Simulation summary

| Formula | System | Theory | Remark | Calculated mean energy of the minority-spin C p level in the gap (above the valence band edge) [eV] | Calculated bottom of the minority-spin C p level in the gap (above the valence band edge) [eV] | Calculated top of the minority-spin C p level in the gap (above the valence band edge) [eV] | Filling of the minority-spin C p level in the gap [%] | Share on C of the minority-spin C p level in the gap [%] |
|---|---|---|---|---|---|---|---|---|
| C-doped InAlP2 (P-4m2, 1.4×10²¹ cm⁻³, 12.5% of Al sites substituted) | ordered alloy, periodic array of neutral dopants, at the undoped r2SCAN lattice, site symmetry m, no spin-orbit coupling | LAK on r2SCAN geometries | not checked against measurements; another form is close in energy, and other methods may prefer it; the valence band edge is ill-defined | 1.69 | 1.57 | 1.75 | 0.0 | 34 |
| InAlP2 (P-4m2) with C on 6.25% of the Al sites (6.8×10²⁰ cm⁻³) | ordered alloy, periodic array of neutral dopants, at the undoped r2SCAN lattice, site symmetry m, no spin-orbit coupling | r2SCAN meta-GGA | not checked against measurements; another form is close in energy, and other methods may prefer it | 1.39 | 1.33 | 1.45 | 0.0 | 31 |